Relaxed structures from a DFT study of interstitial H near the interface of amorphous ZrO2 on amorphous Al2O3

They can include metastable forms and reference structures, such as a clean host or a free molecule. Learned potentials proposed many of the starting structures, and made any amorphous part.

A periodic cell (Al52HO158Zr40, charge +1), relaxed in r2SCAN:
251
Lattice="11 0 0 0 11 0 0 0 23.5601" pbc="T T T"
O 0.699 4.5 0.093
Al 3.317 7.138 0.075
Zr 0.056 6.583 0.201
Zr 4.651 2.241 0.38
Zr 1.147 9.461 0.373
O 7.037 7.266 0.519
O 2.39 0.125 0.62
O 9.603 3.179 0.55
O 3.742 5.405 0.555
Zr 8.167 1.815 0.801
O 8.807 10.903 0.86
O 10.083 8.288 1.062
Zr 8.016 8.936 1.055
Zr 4.514 9.989 1.074
O 1.675 7.554 1.297
O 4.402 7.787 1.417
O 7.443 4.995 1.56
O 0.873 1.927 1.668
O 6.383 9.925 1.804
O 5.057 3.641 1.938
Zr 5.368 5.806 1.874
O 4.393 1.075 1.975
O 10.234 5.838 2.11
Zr 0.043 3.809 2.177
O 0.788 9.819 2.397
O 7.064 1.54 2.545
Zr 2.126 0.588 2.799
O 3.378 9.866 2.758
O 1.664 4.343 3.059
Zr 10.634 8.107 3.066
O 8.516 9.036 3.099
Zr 2.969 7.925 3.283
Zr 8.313 5.336 3.36
O 3.949 6.145 3.371
O 6.671 6.704 3.359
Zr 5.238 2.375 3.539
O 9.537 3.608 3.58
Zr 7.353 10.754 3.658
O 1.22 7.1 3.936
O 9.115 0.737 4.142
O 3.359 1.576 4.126
O 6.965 3.886 4.171
O 9.371 6.973 4.367
O 1.018 0.753 4.484
O 5.985 9.467 4.48
Zr 2.707 4.975 4.633
O 4.445 3.886 4.658
Zr 7.455 7.907 4.89
Zr 8.395 2.497 4.99
O 10.855 8.981 4.986
O 6.539 1.346 5.062
O 3.402 8.335 5.21
Zr 10.418 10.863 5.517
O 1.837 3.383 5.641
O 8.372 9.76 5.593
O 7.518 5.948 5.683
Zr 2.385 1.4 6.003
Zr 5.843 4.707 5.979
Zr 10.912 7.143 6.05
O 1.601 5.905 6.155
Zr 4.759 9.399 6.204
O 4.184 0.377 6.295
O 10.035 1.958 6.272
O 10.191 5.173 6.278
O 4.154 5.854 6.442
O 7.705 3.444 6.676
O 6.524 8.273 6.684
O 1.321 10.861 6.784
O 4.864 3.217 7.178
Zr 0.736 4.115 7.205
O 1.096 8.076 7.448
Zr 5.747 1.387 7.495
Zr 8.495 5.243 7.53
O 9.348 7.342 7.611
Zr 7.821 9.684 7.585
O 9.926 10.447 7.556
O 7.778 0.802 7.668
Zr 2.871 6.884 7.676
O 1.576 2.32 7.911
O 6.427 5.272 7.963
O 3.755 8.72 8
O 5.833 10.321 7.954
Zr 9.551 1.615 8.264
O 9.999 3.735 8.415
O 1.535 5.442 8.541
Zr 0.75 9.866 8.456
O 3.991 0.997 8.875
Zr 5.085 4.214 9.028
O 6.173 2.419 9.242
O 4.093 6.058 9.423
O 0.001 0.736 9.519
O 8.405 9.302 9.504
O 8.601 5.596 9.556
Zr 4.312 10.045 9.573
Zr 2.242 1.776 9.791
O 3.209 3.64 9.772
O 2.193 10.431 9.828
Zr 9.467 7.455 9.915
O 0.062 8.714 10.047
O 8.931 2.177 10.125
O 5.793 8.505 10.178
O 2.284 7.407 10.295
Zr 2.114 5.339 10.5
O 0.817 3.708 10.638
Zr 9.597 4.062 10.627
O 5.833 10.969 10.695
Zr 5.623 1.905 11.143
O 5.586 4.062 11.073
O 10.653 6.07 11.093
Zr 4.487 7.268 11.086
Zr 7.29 9.628 11.202
Zr 10.182 0.849 11.475
O 3.701 1.595 11.452
O 3.679 9.119 11.467
O 8.46 7.852 11.6
Zr 1.561 8.951 11.584
O 1.286 1.435 11.763
O 8.208 0.358 11.946
O 8.239 4.468 12.143
O 3.255 5.912 12.205
O 6.176 6.573 12.216
O 10.172 2.735 12.272
Al 6.517 4.839 12.291
O 10.942 10.102 12.306
Al 0.883 3.174 12.37
Al 2.737 1.219 12.922
Al 10.778 6.285 12.872
O 6.469 2.127 12.963
O 1.14 7.461 13.026
Al 7.561 7.355 13.127
O 0.691 4.788 13.206
O 6.982 9.11 13.177
O 2.11 10.469 13.416
Al 8.112 1.348 13.533
O 2.225 2.901 13.543
O 9.112 6.319 13.69
O 4.253 0.641 13.822
Al 2.757 6.591 13.809
O 9.821 0.751 13.855
O 6.616 4.627 14.055
Al 8.403 4.562 14.147
O 3.558 8.19 14.145
Al 0.316 10.676 14.072
Al 5.62 1.53 14.425
Al 3.583 10.017 14.442
O 8.649 2.832 14.465
O 7.029 0.47 14.734
O 4.385 5.864 14.666
Al 1.53 4.085 14.837
Al 6.853 9.698 14.849
O 6.776 7.325 14.907
O 0.855 1.2 15.08
Al 10.225 2.127 15.089
O 1.95 5.829 15.249
Al 4.911 7.535 15.187
Al 5.394 4.608 15.313
O 5.182 9.498 15.449
O 10.802 9.651 15.419
O 10.834 3.836 15.494
O 5.228 2.808 15.59
O 8.21 9.185 15.858
O 8.42 5.203 15.97
O 3.069 10.809 15.966
Al 8.192 7.317 16.086
Al 2.173 1.335 16.237
O 2.392 3.188 16.165
O 9.963 7.086 16.382
O 9.634 1.217 16.493
Al 10.233 5.195 16.599
Al 9.318 10.419 16.561
Al 0.04 8.456 16.7
O 4.304 7.349 16.852
Al 2.26 6.269 16.984
O 5.824 4.866 17.076
Al 4.336 10.317 17.196
O 1.622 7.937 17.335
Al 5.505 2.419 17.366
O 5.289 0.743 17.508
Al 7.614 4.69 17.51
O 0.696 5.545 17.534
O 7.259 2.859 17.591
O 7.338 7.12 17.663
Al 8.537 1.669 17.757
O 10.316 9.674 17.845
O 8.025 10.998 17.841
O 2.413 1.553 17.955
Al 2.495 3.4 17.95
Al 5.6 7.617 17.998
O 9.568 4.389 18.119
O 3.158 5.18 18.078
O 5.526 9.34 18.197
O 2.957 10.081 18.408
O 4.35 3.152 18.602
Al 4.86 4.976 18.642
Al 2.111 8.663 18.878
Al 6.878 10.228 18.889
O 1.094 3.586 19.096
Al 0.087 5.111 19.202
O 9.242 2.026 19.318
O 7.592 5.124 19.259
O 5.286 6.582 19.36
Al 2.616 0.503 19.461
Al 8.001 6.939 19.452
Al 10.614 10.332 19.479
O 0.777 0.611 19.733
Al 8.775 3.811 19.742
O 9.741 6.801 19.674
O 7.651 8.809 19.655
O 0.66 8.966 19.855
O 1.092 6.219 20.213
O 3.022 7.91 20.164
O 6.704 0.378 20.313
Al 0.875 2.307 20.261
O 5.268 4.433 20.448
O 2.617 2.016 20.493
Al 3.889 3.203 20.572
Al 10.991 7.547 20.636
Al 8.294 1.237 20.662
O 9.411 10.709 20.68
O 7.669 2.967 20.844
O 10.197 4.174 20.779
O 3.684 10.649 20.776
Al 2.672 6.307 21.014
Al 5.692 6.075 21.16
O 7.247 6.947 21.182
Al 5.238 0.262 21.428
O 2.925 4.52 21.355
Al 7.213 8.694 21.361
Al 3.922 8.879 21.374
O 4.978 2.209 21.59
O 5.618 9.35 21.645
Al 6.324 3.439 21.766
O 4.304 6.941 21.94
H 10.464 1.772 22.134
O 0.307 2.317 22.104
O 0.071 8.072 22.338
O 8.816 1.325 22.37
Al 10.243 3.991 22.596
O 6.367 5.032 22.564
O 8.317 9.275 22.569
Al 9.441 10.665 22.552
O 1.951 6.363 22.684
O 9.379 5.582 22.94
O 3.107 8.924 23.05
O 0.158 10.966 23.024
Al 2.477 4.555 23.119
O 5.116 0.325 23.216
O 6.619 2.625 23.408
O 2.723 2.753 23.412
Al 1.34 1.475 23.54
Al 7.696 5.749 23.481

A periodic cell (Al52HO158Zr40, charge +2, net moment 1 μB), relaxed in r2SCAN:
251
Lattice="11 0 0 0 11 0 0 0 23.5601" pbc="T T T"
Al 3.286 7.185 0.087
O 0.726 4.551 0.227
Zr 0.04 6.577 0.263
Zr 4.669 2.291 0.408
Zr 1.117 9.509 0.371
O 3.767 5.461 0.53
O 7.1 7.272 0.516
O 2.366 0.171 0.625
O 9.601 3.152 0.586
Zr 8.148 1.806 0.787
O 8.843 10.908 0.917
Zr 8.024 8.975 1.027
O 10.062 8.296 1.08
Zr 4.503 10.032 1.081
O 1.684 7.575 1.319
O 4.401 7.823 1.419
O 7.432 5.001 1.585
O 0.885 1.954 1.703
O 6.379 9.942 1.797
Zr 5.361 5.841 1.883
O 4.388 1.096 1.996
O 5.032 3.691 1.994
O 10.184 5.849 2.135
Zr 0.039 3.802 2.204
O 0.771 9.848 2.414
O 7.047 1.545 2.566
Zr 2.131 0.614 2.796
O 3.367 9.882 2.77
O 1.654 4.365 3.089
Zr 10.599 8.171 3.074
O 8.496 9.044 3.11
Zr 2.938 7.947 3.28
Zr 8.317 5.345 3.371
O 3.926 6.172 3.373
O 6.655 6.705 3.386
Zr 5.246 2.387 3.549
O 9.531 3.627 3.626
Zr 7.352 10.762 3.65
O 1.175 7.144 3.961
O 9.109 0.748 4.177
O 3.379 1.575 4.151
O 6.965 3.885 4.196
O 9.36 6.994 4.391
O 1.035 0.761 4.508
O 5.981 9.486 4.488
Zr 2.723 4.971 4.63
O 4.449 3.893 4.685
Zr 7.443 7.912 4.894
Zr 8.395 2.51 5.013
O 10.841 9.011 5.001
O 6.542 1.355 5.109
O 3.394 8.33 5.235
Zr 10.434 10.882 5.519
O 1.84 3.371 5.644
O 8.374 9.754 5.62
O 7.515 5.951 5.708
Zr 2.416 1.409 6.003
Zr 5.849 4.707 5.983
Zr 10.915 7.125 5.993
O 1.584 5.888 6.129
Zr 4.764 9.403 6.201
O 4.209 0.387 6.35
O 10.067 1.989 6.299
O 10.168 5.174 6.298
O 4.146 5.844 6.462
O 7.674 3.443 6.705
O 6.515 8.273 6.692
O 1.386 10.846 6.806
O 4.863 3.203 7.188
Zr 0.713 4.078 7.175
O 1.066 8.068 7.412
Zr 5.804 1.389 7.468
Zr 8.48 5.24 7.547
Zr 2.844 6.894 7.624
O 9.309 7.342 7.649
Zr 7.855 9.647 7.591
O 9.981 10.44 7.561
O 7.825 0.779 7.682
O 1.608 2.307 7.932
O 6.405 5.299 7.991
O 3.75 8.719 7.999
O 5.87 10.32 7.98
Zr 9.597 1.577 8.274
O 9.996 3.713 8.435
Zr 0.821 9.858 8.433
O 1.531 5.405 8.502
O 4.088 1 8.984
Zr 5.069 4.208 9.008
O 6.225 2.454 9.225
O 4.012 6.116 9.443
O 0.064 0.697 9.537
O 8.513 9.31 9.52
O 8.601 5.57 9.584
Zr 4.369 9.993 9.568
Zr 2.264 1.744 9.81
O 3.211 3.649 9.775
Zr 9.49 7.412 9.882
O 2.251 10.419 9.857
O 8.987 2.119 10.147
O 2.013 7.473 10.063
O 5.911 8.461 10.142
O 0.138 8.644 10.081
Zr 2.068 5.297 10.448
O 0.852 3.637 10.631
Zr 9.618 4.021 10.62
O 5.829 10.901 10.808
Zr 5.599 1.87 11.067
O 5.562 4.088 11.06
O 10.714 5.996 11.052
Zr 4.739 7.14 11.083
Zr 7.377 9.617 11.196
O 3.705 8.885 11.347
Zr 10.23 0.846 11.481
O 3.698 1.63 11.488
O 8.538 7.813 11.595
Zr 1.592 8.956 11.627
O 1.309 1.406 11.806
O 8.261 0.332 11.957
O 8.281 4.389 12.147
O 3.201 6.053 12.074
O 6.301 6.469 12.222
O 10.215 2.726 12.295
Al 6.568 4.705 12.31
O 10.99 10.083 12.309
Al 0.927 3.157 12.383
Al 10.8 6.244 12.835
O 6.486 2.141 12.891
Al 2.762 1.217 12.959
O 1.115 7.46 13.001
Al 7.65 7.296 13.125
O 7.021 9.034 13.127
O 0.769 4.792 13.181
O 2.168 10.432 13.421
Al 8.149 1.35 13.506
O 2.272 2.908 13.555
O 9.16 6.246 13.67
O 4.27 0.639 13.844
Al 2.742 6.595 13.751
O 9.859 0.726 13.857
O 6.656 4.546 14.075
O 3.54 8.169 14.101
Al 0.361 10.66 14.071
Al 8.445 4.521 14.175
Al 5.647 1.555 14.363
O 8.683 2.792 14.479
Al 3.649 9.989 14.471
O 4.42 5.822 14.551
O 7.037 0.478 14.677
Al 6.868 9.714 14.749
Al 1.585 4.093 14.845
O 6.819 7.219 14.876
O 0.919 1.181 15.051
Al 10.274 2.102 15.079
Al 4.936 7.509 15.089
O 2.001 5.843 15.225
Al 5.408 4.59 15.3
O 5.239 9.402 15.305
O 10.851 9.658 15.432
O 10.878 3.822 15.471
O 5.258 2.759 15.618
O 8.223 9.182 15.726
O 8.465 5.128 15.993
O 3.137 10.808 16.005
Al 8.177 7.359 16.078
Al 2.192 1.333 16.249
O 2.436 3.167 16.166
O 9.946 7.032 16.323
O 9.728 1.186 16.5
Al 9.304 10.397 16.498
Al 10.284 5.189 16.581
O 4.235 7.296 16.744
Al 0.014 8.396 16.65
O 5.859 4.901 17.05
Al 2.372 6.342 16.952
Al 5.558 2.378 17.385
O 1.591 7.973 17.358
Al 4.146 10.412 17.418
O 7.299 2.846 17.548
Al 7.616 4.642 17.474
O 0.782 5.566 17.471
O 7.971 0.03 17.715
O 5.361 0.685 17.718
Al 8.6 1.658 17.73
O 7.283 7.266 17.65
O 10.039 9.404 17.764
Al 2.611 3.371 17.943
Al 5.493 7.641 17.918
O 2.494 1.524 17.968
O 3.196 5.177 18.049
O 9.725 4.435 18.17
O 5.362 9.337 18.218
O 2.772 10.14 18.515
O 4.431 3.161 18.567
Al 4.878 4.987 18.62
Al 6.628 10.509 18.719
Al 1.871 8.748 18.942
O 1.262 3.553 19.095
Al 0.284 4.983 19.097
O 7.706 5.187 19.19
O 9.173 2.069 19.3
O 5.239 6.615 19.291
Al 7.868 6.991 19.396
Al 9.572 9.377 19.465
Al 2.513 0.577 19.581
O 7.669 9.154 19.569
Al 8.88 3.841 19.751
O 0.746 0.834 19.948
O 9.501 7.5 19.858
O 0.417 9.069 19.856
H 10.963 0.301 20.204
O 0.962 6.253 20.183
O 2.838 7.996 20.213
O 6.625 0.531 20.25
O 5.291 4.495 20.424
O 2.688 2.095 20.528
Al 0.93 2.533 20.513
Al 3.933 3.275 20.623
O 9.446 10.763 20.628
Al 8.252 1.298 20.655
O 10.359 4.133 20.738
Al 0.007 7.619 20.754
O 3.642 10.721 20.81
O 7.774 3.103 20.921
Al 2.6 6.356 21.019
O 7.102 7.133 21.014
Al 5.638 6.153 21.151
Al 7.173 8.858 21.285
Al 5.213 0.349 21.439
O 2.909 4.582 21.351
Al 3.864 8.945 21.373
O 5.029 2.301 21.634
O 5.574 9.444 21.596
Al 6.385 3.521 21.815
O 4.248 7.012 21.893
O 0.468 2.497 22.236
O 8.488 1.206 22.397
O 0.127 8.124 22.424
O 6.423 5.159 22.51
O 8.316 9.314 22.521
Al 9.437 10.731 22.523
Al 10.342 3.884 22.627
O 1.915 6.378 22.689
O 9.42 5.535 22.912
O 0.131 0.006 23.024
O 3.091 8.968 23.065
O 5.13 0.379 23.23
Al 2.477 4.583 23.152
Al 1.298 1.542 23.528
O 2.785 2.821 23.476
O 6.612 2.786 23.483
Al 7.75 5.732 23.529

A periodic cell (Al52HO158Zr40, net moment 1 μB), relaxed in r2SCAN:
251
Lattice="11 0 0 0 11 0 0 0 23.5601" pbc="T T T"
Al 7.78 5.697 0.048
O 0.749 4.548 0.147
Al 3.323 7.178 0.093
Zr 0.078 6.586 0.253
Zr 4.675 2.281 0.422
Zr 1.148 9.506 0.373
O 9.619 3.153 0.473
O 3.799 5.452 0.515
O 7.125 7.256 0.536
O 2.375 0.173 0.598
Zr 8.182 1.815 0.825
O 8.869 10.908 0.935
O 10.106 8.31 1.074
Zr 8.05 8.954 1.053
Zr 4.529 10.023 1.084
O 1.746 7.577 1.282
O 4.438 7.818 1.423
O 7.423 4.963 1.641
O 0.888 1.956 1.653
O 6.407 9.945 1.788
Zr 5.407 5.824 1.921
O 4.397 1.086 1.995
O 4.998 3.675 1.992
Zr 0.023 3.821 2.132
O 10.3 5.905 2.139
O 0.796 9.821 2.406
O 7.044 1.559 2.579
O 3.374 9.891 2.747
Zr 2.107 0.613 2.774
O 1.635 4.327 3.081
Zr 10.604 8.106 3.086
O 8.503 9.026 3.117
Zr 2.957 7.951 3.264
O 9.491 3.466 3.402
O 3.919 6.168 3.375
O 6.629 6.722 3.406
Zr 8.341 5.292 3.529
Zr 5.21 2.405 3.572
Zr 7.356 10.782 3.66
O 1.22 7.112 3.937
O 9.11 0.745 4.138
O 3.329 1.583 4.128
O 6.816 3.869 4.196
O 9.374 6.996 4.433
O 0.999 0.763 4.478
O 5.971 9.494 4.48
Zr 2.652 5.008 4.609
O 4.353 3.894 4.704
Zr 7.427 7.919 4.878
Zr 8.37 2.567 4.959
O 10.854 8.998 5.008
O 6.507 1.35 5.115
O 3.383 8.374 5.208
Zr 10.396 10.889 5.5
O 1.784 3.399 5.648
O 8.359 9.776 5.604
O 7.502 5.939 5.685
Zr 2.362 1.428 5.98
Zr 5.796 4.719 5.973
Zr 10.889 7.16 6.069
O 1.573 5.923 6.17
Zr 4.743 9.425 6.187
O 4.163 0.406 6.313
O 10.02 1.983 6.284
O 10.169 5.175 6.284
O 4.136 5.896 6.465
O 7.637 3.438 6.71
O 6.505 8.288 6.683
O 1.318 10.889 6.796
O 4.823 3.236 7.193
Zr 0.716 4.124 7.206
Zr 5.771 1.419 7.428
Zr 8.461 5.215 7.525
O 1.088 8.095 7.461
O 9.345 7.341 7.638
Zr 7.809 9.69 7.577
O 9.921 10.458 7.559
O 7.779 0.801 7.691
Zr 2.859 6.899 7.674
O 1.574 2.341 7.932
O 5.825 10.353 7.946
O 6.401 5.3 7.972
O 3.75 8.735 8.005
Zr 9.546 1.613 8.254
O 9.979 3.734 8.427
Zr 0.744 9.882 8.438
O 1.521 5.453 8.551
O 4.002 1.019 8.915
Zr 5.076 4.224 9.019
O 6.181 2.436 9.216
O 4.077 6.064 9.43
O 0.006 0.743 9.526
O 8.404 9.292 9.499
O 8.589 5.584 9.564
Zr 4.316 10.056 9.555
Zr 2.244 1.776 9.788
O 3.202 3.646 9.798
O 2.192 10.429 9.833
Zr 9.47 7.45 9.895
O 0.058 8.718 10.047
O 8.934 2.168 10.143
O 5.794 8.495 10.17
O 2.279 7.409 10.313
Zr 2.106 5.333 10.495
Zr 9.59 4.056 10.62
O 0.8 3.707 10.65
O 5.844 10.961 10.701
Zr 5.61 1.902 11.091
O 5.582 4.055 11.069
O 10.648 6.066 11.094
Zr 4.48 7.27 11.082
Zr 7.293 9.614 11.185
Zr 10.193 0.846 11.463
O 3.701 1.597 11.469
O 3.685 9.125 11.462
O 8.458 7.843 11.598
Zr 1.568 8.957 11.558
O 1.284 1.434 11.781
O 8.234 0.323 11.958
O 8.236 4.455 12.16
O 3.248 5.908 12.204
O 6.166 6.545 12.221
O 10.17 2.721 12.296
Al 6.508 4.813 12.295
O 10.952 10.099 12.309
Al 0.878 3.175 12.378
Al 2.736 1.221 12.928
O 6.485 2.113 12.925
Al 10.77 6.285 12.867
O 1.13 7.461 13.035
Al 7.551 7.336 13.106
O 0.685 4.791 13.22
O 6.926 9.076 13.154
O 2.128 10.454 13.419
Al 8.128 1.336 13.519
O 2.24 2.918 13.539
O 9.099 6.311 13.693
O 4.255 0.638 13.83
Al 2.721 6.589 13.785
O 9.821 0.722 13.884
Al 8.406 4.538 14.134
O 6.614 4.576 14.062
O 3.568 8.168 14.124
Al 0.336 10.664 14.055
Al 5.635 1.534 14.377
Al 3.601 10.002 14.432
O 8.659 2.81 14.482
O 7.023 0.463 14.717
O 4.386 5.812 14.666
Al 1.559 4.083 14.843
Al 6.833 9.695 14.805
O 6.763 7.271 14.903
O 0.895 1.193 15.041
Al 10.251 2.106 15.08
Al 4.908 7.488 15.148
Al 5.406 4.574 15.327
O 1.961 5.834 15.253
O 10.848 9.658 15.43
O 10.867 3.808 15.5
O 5.185 9.469 15.452
O 5.265 2.746 15.632
O 8.222 9.164 15.74
O 8.443 5.166 15.976
O 3.104 10.808 15.969
Al 8.194 7.31 16.051
Al 2.18 1.322 16.233
O 2.426 3.163 16.163
O 9.972 7.02 16.326
O 9.734 1.188 16.509
Al 9.309 10.392 16.496
Al 10.285 5.177 16.587
Al 0.022 8.396 16.648
O 4.236 7.322 16.807
Al 2.34 6.3 16.981
O 5.884 4.898 17.065
Al 4.278 10.272 17.233
O 1.593 7.944 17.35
Al 5.576 2.333 17.388
Al 7.651 4.635 17.485
O 0.763 5.527 17.523
O 7.31 2.832 17.573
O 8.002 0.031 17.733
O 5.38 0.634 17.669
O 7.331 7.233 17.66
Al 8.63 1.66 17.756
O 10.059 9.408 17.765
O 2.476 1.513 17.949
Al 2.601 3.348 17.948
Al 5.543 7.599 17.947
O 9.675 4.395 18.131
O 3.202 5.142 18.056
O 5.458 9.294 18.224
O 2.907 10.081 18.424
O 4.451 3.134 18.558
Al 4.897 4.956 18.621
Al 6.669 10.488 18.731
Al 1.949 8.741 18.909
O 1.236 3.511 19.123
Al 0.259 4.955 19.16
O 7.71 5.183 19.208
O 9.223 2.065 19.325
O 5.244 6.577 19.306
Al 7.933 6.981 19.4
Al 2.652 0.508 19.496
Al 9.624 9.373 19.474
O 7.735 9.147 19.586
Al 8.862 3.842 19.756
O 0.484 9.056 19.82
O 0.876 0.709 19.937
O 9.567 7.488 19.855
H 0.106 0.182 20.234
O 6.664 0.525 20.239
O 1.031 6.246 20.169
O 2.894 7.99 20.2
O 5.349 4.463 20.422
O 2.796 2.04 20.462
Al 1.058 2.394 20.473
Al 4 3.253 20.618
O 9.504 10.752 20.649
Al 8.297 1.276 20.673
O 10.284 4.305 20.715
Al 0.084 7.616 20.741
O 3.722 10.681 20.767
O 7.806 3.073 20.941
Al 2.665 6.346 21.002
O 7.14 7.124 20.995
Al 5.696 6.122 21.152
O 2.963 4.562 21.32
Al 7.231 8.838 21.299
Al 5.264 0.332 21.446
Al 3.93 8.918 21.371
O 5.078 2.282 21.64
O 5.637 9.433 21.609
Al 6.432 3.494 21.853
O 4.306 6.998 21.879
O 0.478 2.505 22.133
O 8.457 1.159 22.417
O 0.177 8.141 22.407
O 6.489 5.142 22.513
O 8.365 9.284 22.539
Al 10.363 3.925 22.554
Al 9.451 10.721 22.558
O 1.967 6.378 22.661
O 9.44 5.569 22.95
O 0.15 0.022 23.018
O 3.144 8.963 23.05
Al 2.515 4.584 23.125
O 5.134 0.368 23.226
O 2.793 2.808 23.427
Al 1.294 1.544 23.491
O 6.628 2.764 23.514
